Bi5SbTe9, 2D form, -1% in-plane biaxial strain by MACE-MPA-0 (machine-learned potential) -> strain energy per atom 1.434 meV atom⁻¹, mean in-plane 2D stress (positive = tensile) -0.692 N/m